We ran a fit to the RPA's screening (on r2SCAN's bands) on GaZnAgTe3 (Cm, No. 8) and found that its reciprocal screening length is 1.15 Å⁻¹.
When AgCd2AlSe4 (I-42m) is calculated with a fit to the RPA's screening (on r2SCAN's bands), the reciprocal screening length is 1.19 Å⁻¹.
When ZrBaN2 (P4/nmm, No. 129) is calculated with a fit to the RPA's screening (on r2SCAN's bands), the reciprocal screening length is 1.34 Å⁻¹.
We ran a fit to the RPA's screening (on r2SCAN's bands) on AlLu3O6 (R-3, No. 148) and found that its reciprocal screening length is 1.46 Å⁻¹.
We ran a fit to the RPA's screening (on r2SCAN's bands) on Zn5TeSe4 (I-4m2) and found that its reciprocal screening length is 1.20 Å⁻¹.
When GaHg2AgTe4 (I-42m, No. 121) is calculated with a fit to the RPA's screening (on r2SCAN's bands), the reciprocal screening length is 1.12 Å⁻¹.
When Ag2SiS3 (P2_1/c, No. 14) is calculated with a fit to the RPA's screening (on r2SCAN's bands), the reciprocal screening length is 1.27 Å⁻¹.
When Pb3O2Br2 (Pnma, No. 62) is calculated with a fit to the RPA's screening (on r2SCAN's bands), the reciprocal screening length is 1.18 Å⁻¹.
When Zn2SrAs2 (P-3m1, No. 164) is calculated with a fit to the RPA's screening (on r2SCAN's bands), the reciprocal screening length is 1.24 Å⁻¹.
We ran a fit to the RPA's screening (on r2SCAN's bands) on triclinic niobium trisulfide and found that its reciprocal screening length is 1.35 Å⁻¹.
We ran a fit to the RPA's screening (on r2SCAN's bands) on GaZnAgSe3 (I-42d, No. 122) and found that its reciprocal screening length is 1.21 Å⁻¹.
We ran a fit to the RPA's screening (on r2SCAN's bands) on Ag2TeS3 (Cc, No. 9) and found that its reciprocal screening length is 1.27 Å⁻¹.
When calcium hydroxide (P2_1/c, No. 14) is calculated with a fit to the RPA's screening (on r2SCAN's bands), the reciprocal screening length is 1.42 Å⁻¹.
When HfAg2S3 (Cmce, No. 64) is calculated with a fit to the RPA's screening (on r2SCAN's bands), the reciprocal screening length is 1.33 Å⁻¹.
When PbBaSi2O6 (Cmcm, No. 63) is calculated with a fit to the RPA's screening (on r2SCAN's bands), the reciprocal screening length is 1.33 Å⁻¹.
We ran a fit to the RPA's screening (on r2SCAN's bands) on Sc2H3As3O9 (Pnma) and found that its reciprocal screening length is 1.31 Å⁻¹.
When TlSe-type thallium indium disulfide is calculated with a fit to the RPA's screening (on r2SCAN's bands), the reciprocal screening length is 1.21 Å⁻¹.
We ran a fit to the RPA's screening (on r2SCAN's bands) on In4La2Ba6O15 (Cc, No. 9) and found that its reciprocal screening length is 1.34 Å⁻¹.
When GaScSr2O5 (Ima2, No. 46) is calculated with a fit to the RPA's screening (on r2SCAN's bands), the reciprocal screening length is 1.39 Å⁻¹.
We ran a fit to the RPA's screening (on r2SCAN's bands) on zinc-blende GaAs (F-43m) and found that its reciprocal screening length is 1.21 Å⁻¹.
When Cd3PCl3 (P-3m1) is calculated with a fit to the RPA's screening (on r2SCAN's bands), the reciprocal screening length is 1.23 Å⁻¹.
When La2Sb3O9H3 (Pnma, No. 62) is calculated with a fit to the RPA's screening (on r2SCAN's bands), the reciprocal screening length is 1.33 Å⁻¹.
We ran a fit to the RPA's screening (on r2SCAN's bands) on TaCuO3 (R-3c, No. 167) and found that its reciprocal screening length is 1.42 Å⁻¹.
When stibnite-type BiSbSe3 is calculated with a fit to the RPA's screening (on r2SCAN's bands), the reciprocal screening length is 1.19 Å⁻¹.
When ZnAg2SiO4 (Pc, No. 7) is calculated with a fit to the RPA's screening (on r2SCAN's bands), the reciprocal screening length is 1.41 Å⁻¹.
We ran a fit to the RPA's screening (on r2SCAN's bands) on Al2GeS (I-42d, No. 122) and found that its reciprocal screening length is 1.18 Å⁻¹.
We ran a fit to the RPA's screening (on r2SCAN's bands) on GaZnAsS (Pmn2_1, No. 31) and found that its reciprocal screening length is 1.23 Å⁻¹.
When ScAlN2 (Pmc21) is calculated with a fit to the RPA's screening (on r2SCAN's bands), the reciprocal screening length is 1.39 Å⁻¹.
We ran a fit to the RPA's screening (on r2SCAN's bands) on orthorhombic NaTaO3 (Pnma) and found that its reciprocal screening length is 1.34 Å⁻¹.
We ran a fit to the RPA's screening (on r2SCAN's bands) on beta-boron oxide and found that its reciprocal screening length is 1.57 Å⁻¹.
When MoBi6O12 (R-3, No. 148) is calculated with a fit to the RPA's screening (on r2SCAN's bands), the reciprocal screening length is 1.30 Å⁻¹.
We ran a fit to the RPA's screening (on r2SCAN's bands) on Bi8La10O27 (P1, No. 1) and found that its reciprocal screening length is 1.30 Å⁻¹.